According to HISS, HfPt5Al intermetallic [#123] has an average DOS within approximately ±0.4 eV of the Fermi level of 0.220 states/eV per atom.
According to r²SCAN+D3(BJ), Pd_{Sn} in Ruddlesden-Popper SnBa2O4 (sublattice concentration 1/5) has a theoretical largest gap near E_F of 1.946 eV and a theoretical energy gap between occupied and unoccupied states of 1.946 eV.
According to BEEF-vdW, a neutral Ge vacancy in YIrGe [Pnma] (24-atom cell, from the pure elements) (remark: doubtful: it includes the strain energy of another functional's geometry) has an E_f of 2.61 eV.
At the HSEsol level, Mg4Ta3TiN8 (magnesium tantalum titanium nitride) [#166] shows an average DOS within approximately ±0.4 eV of the Fermi level of 0.212 states/eV per atom.
At the CHGNet 0.3.0 (machine-learned potential) level, ordered In0.5Al0.5P0.75As0.25(11-20) surface [#156] (6.1 Å thick film) shows a surface energy per unit area of 0.31 J/m2.
At the DFT-PBEsol level, the (010) surface of Cu2CdSiS3Se [Cm] (11.6 Å film) shows a theoretical minimum vertical band gap of 1.364 eV.
At the hybrid DFT (HSE06) level, Pd4Ag5 intermetallic [#12] shows an average DOS within approximately ±0.4 eV of the Fermi level of 0.232 states/eV per atom.
At the hybrid DFT (HSE06) level, ordered Ag2Al0.5Ga0.5BS4 [#5] shows a formation enthalpy of -0.54 eV atom⁻¹.
At the hybrid DFT (HSE06) level, Pt2GeBi(010) surface [#57] (7.3 Å thick film) (remark: doubtful: it includes the strain energy of another functional's geometry) shows a surface energy per unit area of 0.74 J/m2.
According to DFT (LDA), ZrPd3 intermetallic [#139] has a lowest zone-center optical phonon frequency (negative if imaginary) of 146.6 cm^-1.
According to DFT (r2SCAN), ordered Ta0.5Nb0.5W2(11-20) surface [#164] (4.5 Å thick film) has a mean NN distance of 2.614 angstrom, a film thickness (nucleus to nucleus) of 2.407 angstrom and a closest atom–atom distance of 2.578 angstrom.
At the r²SCAN+SOC level, a neutral Si interstitial in Y2Ru3RhSi4 [P-4m2] (30-atom cell, from the pure elements) (remark: doubtful: it includes the strain energy of another functional's geometry) shows an E_f of 2.76 eV.
According to DFT (r2SCAN), ordered FeSi1.25Ge0.75 [#5] has a density ρ of 5.286 g/cm3, a mean NN distance of 2.240 angstrom, an a-axis length of 9.852 angstrom, a b-axis lattice constant of 7.987 angstrom, a c-axis length of 5.685 angstrom and a conventional unit cell angle β of 125.2 °.
At the hybrid DFT (HSE06) level, Sc_{Nb} (site 2 of 2) in alpha-Nb2C [#62] (sublattice concentration 1/16) shows a substitution energy E_sub of 0.83 eV.
At the DFT (r2SCAN) level, the (10-10) facet of AuIn intermetallic [#194] (11.2 Å thick film) shows a mean NN distance of 2.802 angstrom, a film thickness (nucleus to nucleus) of 9.592 angstrom and a closest atom–atom distance of 2.768 angstrom.
According to DFT-PBEsol, the (11-20) facet of VO (vanadium oxide) [#166] (7.9 Å thick film) has a total magnetic moment per atom of 0.26 μB per atom.
According to DFT (r2SCAN), neutral He_{i} in LuBiO4 (lutetium bismuth oxide) [#15] (24-atom supercell, referenced to the pure elements) has an E_f of 0.85 eV.
At the DFT (r2SCAN) level, YRuIn3 intermetallic [#221] shows an a-axis length of 6.833 angstrom.
At the DFT-PBEsol level, neutral V_{Cu} in Sr3Cu2Sn7 intermetallic [#10] (24-atom supercell, referenced to the pure elements) shows an E_f of 0.31 eV.
At the DFT-PBEsol level, neutral V_{F} in CaMnF6 (calcium manganese fluoride) [#149] (24 atoms/cell) shows a theoretical largest gap near E_F of 0.944 eV and a theoretical energy gap between occupied and unoccupied states of 0.944 eV.
According to MS-B86bl, the (0001) facet of Nb4V2Mo3 intermetallic [#164] (16.3 Å thick film) has an average DOS within approximately ±0.2 eV of the Fermi level of 0.906 states/eV per atom.
According to DFT (LDA), the (001) facet of SrRhAs (strontium rhodium arsenide) [#198] (13.0 Å thick film) has a work function Φ of 3.61 eV.
At the DFT-PBEsol level, La2Pd5PtGa intermetallic [#8] shows an average DOS within approximately ±0.4 eV of the Fermi level of 0.367 states/eV per atom and a formation energy referenced to the C2/m phases of La2Pt6Ga and La2Pd6Ga of -7.414 meV per atom.
At the AM05 level, ordered SrPbSTe0.5Se0.5 [#6] (remark: doubtful: it includes the strain energy of another functional's geometry) shows a formation energy referenced to the R3m phases of SrPbSSe and SrPbSTe of 11.81 meV per atom.
According to DFT (r2SCAN), neutral V_{Ca} in CaPtAuAl2 intermetallic [#129] (30 atoms/cell) has an average DOS within approximately ±0.4 eV of the Fermi level of 0.472 states/eV per atom.
At the MS-PBEl level, W_{Ga} in L12 GaFe3 (sublattice concentration 1/8) (remark: doubtful: it includes the strain energy of another functional's geometry) shows a substitution energy E_sub of 2.11 eV.
According to r²SCAN+SOC, a neutral Pd vacancy (6-fold site) in Ca3Pd7Ag2 [C2/m] (36-atom cell, from the pure elements) (remark: doubtful: it includes the strain energy of another functional's geometry) has an E_f of 1.67 eV.
According to HSE03, the (11-20) facet of Pt3Ni intermetallic [#166] (4.1 Å thick film) (remark: doubtful: it includes the strain energy of another functional's geometry) has a surface energy per unit area of 2.10 J/m2.
At the DFT-PBEsol level, V3Mn2Al2 intermetallic [#166] shows a lowest zone-center optical phonon frequency (negative if imaginary) of 191.1 cm^-1.
According to BEEF-vdW, the (100) surface of Sc3Mo4 [I4/mmm] (4.8 Å film) has a work function Φ of 3.53 eV.
According to DFT (LDA), neutral Ag_{i} in KAgZrF6 (potassium silver zirconium fluoride) [#149] (27-atom supercell, referenced to the pure elements) has an E_f of 1.89 eV.
According to hybrid DFT (HSE06), Cu_{Co} in ScCo4Al intermetallic [#216] (sublattice concentration 1/16) (remark: doubtful: the cells may be in different spin or electronic states, so their differences needn't come from the stated change) has an average DOS within approximately ±0.4 eV of the Fermi level of 0.341 states/eV per atom, a spin polarization ratio near the Fermi energy of 4.56 %, a total magnetic moment per cell of 23.09 Bohr magnetons and a largest single-site spin moment (m_max) of 1.851 Bohr magnetons.